DFT results

compound; space group; system; theory; remark; result
HfO2; Pca21; Si on Hf's site next to interstitial H, in its lowest form at each charge; DD-r2SCAN; not checked against measurements; "lowest eigenvalue of the elastic dipole tensor in charge state +1, with the Fermi level at the VBM (positive for lattice expansion) -14.9 eV; middle eigenvalue of the elastic dipole tensor, charge state +1, EF at the valence band maximum (positive for lattice expansion) -4.3 eV; maximum principal elastic dipole, charge +1, EF − E_VBM = 0 (positive for expansion) 10.0 eV"
InGaZnO4; P2/m; aluminum–hydrogen complex (Al_{Ga}–H_{i}), ordered rows of Ga and Zn, defect charge +1, C1 (pseudo-Cs) symmetry; RPBE at r2SCAN's lattice; -; "length of the defect's H-O bond 0.977 angstrom; H···O distance from the defect H atom to the nearest acceptor it points toward 2.087 angstrom; mean separation of the defect's aluminum atom from 3 neighbouring oxygen atoms 1.817 angstrom"
β-Si3N4(0001) with 6.0 NH2 and 6.0 NH per nm²; -; "band of the rock of CH3 bonded to Si (the 3rd highest in wavenumber of 4 such; one mode per cell) at the reacting site after the step N-H* + SiMe3(NMe2) → N-SiMe2(NMe2)* + CH4, 1.5 nm² cell"; rev-vdW-DF2; "such values missed their lab check in r2SCAN+rVV10; the product may have lower forms"; harmonic frequency 735 1/cm
the reaction CH3CH2CH* → CH3CH2C* + H* on Ru(0001); -; -; harmonic transition-state theory on optB88-vdW//rev-vdW-DF2; the same calculation in rev-vdW-DF2 missed its lab check on barriers; "log10(kf/s⁻¹) at 200 °C 13.0; log10(kf/s⁻¹) at 300 °C 13.1; log10(kf/s⁻¹) at 400 °C 13.1; log10 of the site-normalized backward rate constant in s⁻¹ at unit coverages, 300 °C 6.4"
GaN; -; boron–lithium complex (BGa–LiGa), most stable configuration of each charge state; r2SCAN meta-GGA; not checked against measurements; "lowest eigenvalue of the elastic dipole tensor in charge state -2, with the Fermi level at the VBM (positive for lattice expansion) -17.6 eV; middle eigenvalue of the elastic dipole tensor, charge state -2, EF at the valence band maximum (positive for lattice expansion) -13.5 eV; maximum principal elastic dipole, charge -2, EF − E_VBM = 0 (positive for expansion) -11.7 eV"
pseudomorphic V on Mo(100); -; 1 monolayer; r2SCAN+rVV10; the slab's magnetism may be an artefact; "work function, φ 3.57 eV; d_min between first-ML atoms and substrate Mo 2.63 angstrom; Bader charge per atom in the first layer 0.45 e; surface-layer spin moment per atom, magnitude, from Hirshfeld analysis 2.02 μ_B; top-layer d-band centroid relative to the Fermi energy 0.89 eV"
adsorbate-free Mo(110); -; C atom (bonded to 2 C and F, and to 2 Mo of the surface) of intact adsorbed hexafluorobutadiene, surface concentration Γ = 0.89 nm⁻²; PBEsol ΔSCF on r2SCAN+rVV10 geometries; "its lab check passed, but had no case like this; at best metastable, as a reacted form is lower"; carbon 1s electron binding energy below the Fermi level after calibration against a single experimental peak 286.01 eV
α-quartz SiO2; -; carbon–fluorine complex (CSi–FO), charge 0, spin 1/2, about C1 symmetry, nucleus: C with 3 O at 1.34 to 1.37 Å, part of the defect and with the most spin; HSE06 hybrid DFT; -; "isotropic HFCC for ¹³C 462 MHz; dipolar part of the ¹³C hyperfine interaction, (A∥ − A_iso)/2 70.7 MHz; spin density integrated over the atom's Voronoi cell 0.669 electrons; s contribution to the site's PAW-sphere spin magnetisation 0.071 electrons; p-projected spin magnetization within the atom's PAW sphere 0.345 electrons"
OH-terminated amorphous Al2O3 (7.2 OH nm⁻²); -; "MoO2Cl2 adsorbed on a full inhibitor layer of butylamine (bound by BuNH2 + OH* → C4H10N* + H2O; 3.6 per nm²), less one molecule per cell,, 1.11 nm² periodic slab model"; rev-vdW-DF2//r2SCAN+rVV10; "not checked against measurements; one patch of a glass that a learned potential made; the slab has a lower form"; molecular ΔE_ads (negative for binding) -1.06 eV
otherwise H-covered Si(001)-2×1, calculated in a cell of four dimers; -; reaction Cl* + H* → HCl(g) (recombinative desorption) at the two atoms of one dimer (Si-Cl and Si-H), 1.18 nm² cell; HSE06-D3(BJ)//r2SCAN+rVV10 with a ωB97M-V cluster correction; "r2SCAN+rVV10 missed its lab check on barriers; no saddle was found"; activation barrier 3.12 eV
gaseous GaMe(OtBu)⁻; -; singlet, anion of: (tert-butoxo)(methyl)gallium; ωB97X-D3(BJ); -; "Ga–C interatomic distance (central atom to ligand) 2.073 angstrom; internuclear separation R(Ga–O) 1.932 angstrom; C–Ga–O angle 92 deg"
Be-doped wurtzite ZnO with Be on 25% of cation sites; -; (0001) film, biaxial strain ε = 0%, one quasi-random cation arrangement in a Zn36Be12O48 cell; r2SCAN+rVV10; not checked against measurements; "unit-cell dimension a 3.089 angstrom; lattice constant c 4.976 angstrom"
O_i defect in amorphous In-Ga-Zn oxide, cation ratio In:Ga:Zn = 2:3:1; -; at a site where it rests at charge 0 as a peroxide ion, with O bonded to Ga at 1.95 Å, In at 2.11 Å, and O bonded to Ga at 2.09 Å, In at 2.17 Å, In at 2.27 Å; HSE06 (relaxed in HSE06); "a learned potential made the glass; not checked against measurements, and a related check on crystals missed; one site in one model; a lower form of another sort isn't counted"; effective U parameter (correlation energy) -1.22 eV
Ir; Fm-3m; in shear on (001) along [110], other stresses relaxed; r2SCAN meta-GGA; past the first instability in r2SCAN; "shear component of the Cauchy stress at an imposed shear strain of 10.5% 25.8 GPa; shear component of the Cauchy stress at an imposed shear strain of 14% 31.0 GPa; shear component of the Cauchy stress at an imposed shear strain of 17.5% 33.0 GPa; shear component of the Cauchy stress at an imposed shear strain of 21% 32.1 GPa"
clean copper (111) surface; -; "reaction Hf(NMe2)4 → C8H23HfN4* + H* (by C-H scission; Hf(NMe2)4 = tetrakis(dimethylamido)hafnium) at a full inhibitor layer of 1,3-dimethylimidazol-2-ylidene (bound by IMe → C5H7N2* + ½ H2; 3.4 per nm²), 1.48 nm² periodic slab model"; r2SCAN+rVV10; "not checked against measurements; its electronic state is in doubt; the inhibitors move aside, over an unknown barrier"; "apparent barrier (transition state vs. separated reactants) 1.04 eV; ETS − EIS, with the adsorbed state as initial state (IS) 1.81 eV"
fourth intermediate in the aqueous cleavage of the Si-N bond of Si(NHSiH3)(NH2)2-NHSiH3 (a cluster model of silicon nitride) by water (helped by H3PO4); -; "3 further explicit waters, etchant at 1 mol/L, associative path; at this point: adduct"; B3LYP-D4/C-PCM; -; "Si–N(leaving group) distance 1.942 angstrom; new Si–O bond length 1.652 angstrom; angle between the newly bound group and the leaving group at the reaction center 85 deg"